r2SCAN run on F at the symmetric [1-100] tilt grain boundary with (11-21) boundary plane in hcp Ru, substituting on the most open Ru site, one solute atom per 0.84 nm² (remark: this method missed its lab check) finished: E_seg vs. substitutional solute in bulk Ru (E_seg < 0: segregation favored) = -1.08 eV